{"formula": "Sr5Se14", "sg": "P-4", "xc": "r2SCAN+rVV10", "volume [Å³/atom]": 26.5}
{"formula": "K2ZnSiS4", "sg": "C2/c, monoclinic", "case": "temperature: 300", "xc": "r2SCAN", "lattice thermal conductivity along c at 300 K by the Boltzmann equation in r2SCAN [W/(m K)]": 0.44}
{"formula": "LuGaO3(20-21) surface", "sg": "P6_3/mmc, hexagonal", "xc": "r2SCAN", "remark": "may be polar", "surface energy [J/m2]": 1.30}
{"formula": "K3Li2AlGe2S8", "sg": "P1, triclinic", "xc": "r2SCAN", "formation energy [eV/atom]": -1.15}
{"formula": "AlZr2S4", "sg": "Fd-3m", "xc": "r2SCAN", "contrast of the reflectance between polarisations at 633 nm [points]": 0, "mean ε2 of the transitions between bands from 800 to 2500 nm": 13.8, "mean absorption of a small sphere in water from 700 to 1350 nm [μm² per μm³]": 25.6, "mean absorption of a small sphere in water from 400 to 700 nm [μm² per μm³]": 14.6}
{"formula": "Ba3Mn7O10", "sg": "Cmcm, orthorhombic", "xc": "r2SCAN+U", "density [g/cm³]": 5.65, "energy above competing phases [meV/atom]": 4}
{"formula": "TaNbO2I4", "sg": "P1, triclinic", "xc": "r2SCAN+rVV10", "density [g/cm³]": 6.27, "energy above competing phases [meV/atom]": 32, "cohesive energy [eV/atom]": 4.80}
{"formula": "Cs7Li4TlTa4O16", "sg": "Pm", "xc": "r2SCANh", "density [g/cm³]": 5.50, "energy above competing phases [meV/atom]": 26}